[r2SCAN+U] Bi2ZnCrO6 in P1: Cr atomic magnetic moment μ(Cr) = 1.65 μB
[r2SCAN] Hf2Co3Ni in R-3m: Hf atomic magnetic moment μ(Hf) = -0.24 μB, Co atomic magnetic moment μ(Co) = 1.48 μB, Ni atomic magnetic moment μ(Ni) = -0.08 μB
[r2SCAN] IrSi64 in P-43m: Ir atomic magnetic moment μ(Ir) = 0.29 μB
[r2SCAN] Fe4Ni7Pd in P-1: Pd atomic magnetic moment μ(Pd) = 0.30 μB
[r2SCAN] CePtGa in Pnma: Ce atomic magnetic moment μ(Ce) = 0.90 μB
[r2SCAN+rVV10] Ag2RhBr6 in P-31m: Ag atomic magnetic moment μ(Ag) = 0.13 μB, Rh atomic magnetic moment μ(Rh) = 0.08 μB, Br atomic magnetic moment μ(Br) = 0.07 μB
[r2SCAN+rVV10] FrUZrTe5 in Pmma: U atomic magnetic moment μ(U) = 2.32 μB, Zr atomic magnetic moment μ(Zr) = 0.08 μB
[r2SCAN+U] NpBrCl2 in Cc: Np atomic magnetic moment μ(Np) = 3.71 μB
[r2SCAN] ScMgZrCu in P4mm: Sc atomic magnetic moment μ(Sc) = 0.06 μB, Zr atomic magnetic moment μ(Zr) = 0.13 μB
[r2SCAN] Zr2Cr4Fe3C3 in C2/c: Zr atomic magnetic moment μ(Zr) = -0.17 μB
[r2SCAN] KCuUS3 in Cmcm: Cu atomic magnetic moment μ(Cu) = -0.05 μB, U atomic magnetic moment μ(U) = 1.94 μB
[r2SCAN] CrMnCo4 in C2/m: Cr atomic magnetic moment μ(Cr) = -2.98 μB, Mn atomic magnetic moment μ(Mn) = 3.22 μB
[r2SCAN] YNi2Sb in P63/mmc: Ni atomic magnetic moment μ(Ni) = 0.20 μB
[r2SCAN] NiRhZnIn in F-43m: Ni atomic magnetic moment μ(Ni) = 0.15 μB, Rh atomic magnetic moment μ(Rh) = 0.08 μB
[r2SCAN+rVV10] CsKP in P-3m1: P atomic magnetic moment μ(P) = 0.06 μB
[r2SCAN] MnCrVSe4 in Cm: Mn atomic magnetic moment μ(Mn) = 4.14 μB, Cr atomic magnetic moment μ(Cr) = 3.19 μB, V atomic magnetic moment μ(V) = 2.07 μB
[r2SCAN] AcAmZr2O7 in Imma: Am atomic magnetic moment μ(Am) = 5.37 μB
[r2SCAN] MgFe4Al8 in I4/mmm: Mg atomic magnetic moment μ(Mg) = -0.06 μB, Fe atomic magnetic moment μ(Fe) = 2.00 μB
[r2SCAN] Sc6VO12 in R-3: V atomic magnetic moment μ(V) = -0.06 μB
[r2SCAN] ScHfGa2 in P4/mmm: Sc atomic magnetic moment μ(Sc) = 0.32 μB
[r2SCAN] TiFeCoNi in Pmmm: Ti atomic magnetic moment μ(Ti) = -0.65 μB, Fe atomic magnetic moment μ(Fe) = 2.50 μB, Co atomic magnetic moment μ(Co) = 1.32 μB, Ni atomic magnetic moment μ(Ni) = 0.12 μB
[r2SCAN] PbCuPuS3 in P21/m: Pu atomic magnetic moment μ(Pu) = 4.73 μB
[r2SCAN+rVV10] ordered K0.5Na0.5NpBr4 in P-1: Np atomic magnetic moment μ(Np) = 3.74 μB
[r2SCAN+U+rVV10] CsLiVCl6 in P312: V atomic magnetic moment μ(V) = 1.00 μB